First-principles data

Mg₃Zn₂CdS₃Se₃ in #8; PBEsol; hole mass (harmonic mean over directions): 0.434 m_e; energy of mixing from MgZnSSe and MgCdSSe in the Cm structure: 5.921 meV/atom